Simulation summary

Formula, Space group, Method, Result
Rb2KHg2Cl7, I4/mmm, r2SCAN+rVV10, mean Bader effective charge QB of Rb 0.88 e; mean Bader effective charge QB of K 0.91 e; mean Bader effective charge QB of Hg 0.94 e; mean Bader effective charge QB of Cl -0.65 e
Zn2PtO4, Imma, r2SCAN, mean Bader effective charge QB of Zn 1.35 e; mean Bader effective charge QB of Pt 1.59 e; mean Bader effective charge QB of O -1.07 e
LiSc3Pa3S8 (lithium scandium protactinium sulfide), "R-3m, no. 166", r2SCAN, mean Bader effective charge QB of Li 0.90 e; mean Bader effective charge QB of Sc 1.71 e; mean Bader effective charge QB of Pa 1.81 e; mean Bader effective charge QB of S -1.43 e
Sc3Zr3NiTe2 (scandium zirconium nickel telluride), "P-62m, no. 189", r2SCAN, mean Bader effective charge QB of Sc 1.33 e; mean Bader effective charge QB of Zr 0.65 e; mean Bader effective charge QB of Ni -2.30 e; mean Bader effective charge QB of Te -1.83 e
Pd8Ga2S (palladium gallium sulfide), "C2/m, no. 12", r2SCAN, mean Bader effective charge QB of Pd -0.13 e; mean Bader effective charge QB of Ga 0.69 e; mean Bader effective charge QB of S -0.37 e
intermetallic SrAgAu2Zn, "I-4m2, no. 119", r2SCAN, mean Bader effective charge QB of Sr 1.46 e; mean Bader effective charge QB of Ag -0.07 e; mean Bader effective charge QB of Au -0.87 e; mean Bader effective charge QB of Zn 0.35 e
Rb3Ac2UTe6 (rubidium actinium uranium telluride), "C2/m, no. 12", r2SCAN+rVV10, mean Bader effective charge QB of Rb 0.78 e; mean Bader effective charge QB of Ac 1.92 e; mean Bader effective charge QB of U 1.74 e; mean Bader effective charge QB of Te -1.32 e
LaZrGa3, Cmcm, r2SCAN, mean Bader effective charge QB of La 1.42 e; mean Bader effective charge QB of Zr 1.37 e; mean Bader effective charge QB of Ga -0.93 e
V4O7F5, P1, r2SCAN+U, mean Bader effective charge QB of V 2.36 e; mean Bader effective charge QB of O -0.86 e; mean Bader effective charge QB of F -0.69 e
RbPBr3, "P-1, no. 2", r2SCAN+rVV10, mean Bader effective charge QB of Rb 0.84 e; mean Bader effective charge QB of P 0.61 e; mean Bader effective charge QB of Br -0.48 e
AgCuPtO4, Imma, r2SCAN+U, mean Bader effective charge QB of Ag 0.82 e; mean Bader effective charge QB of Cu 1.20 e; mean Bader effective charge QB of Pt 1.69 e; mean Bader effective charge QB of O -0.93 e
RaBe2N2 (radium beryllium nitride), "I4/mcm, no. 140", r2SCAN, mean Bader effective charge QB of Ra 1.44 e; mean Bader effective charge QB of Be 1.69 e; mean Bader effective charge QB of N -2.41 e